Computed values

Q: What does PET-OMat-S (machine-learned potential) give for hexagonal V3GaC2 (P63/mmc)?
A: The lowest optical phonon at the zone centre (negative if imaginary) is 81.76 cm⁻¹.

Q: What does PET-OMat-S (machine-learned potential) give for rhombohedral AgCu5 (R32)?
A: The lowest optical phonon at the zone centre (negative if imaginary) is 84.38 cm⁻¹.

Task: estimate the r2SCAN result for hexagonal Ti2FeN (P63/mmc) (remark: doubtful).
Answer: lowest optical phonon at the zone centre (negative if imaginary) 51.14 cm⁻¹

Q: What does PBEsol give for orthorhombic CdHg4S3Te2 (Imm2)?
A: The lowest optical phonon at the zone centre (negative if imaginary) is 14.26 cm⁻¹.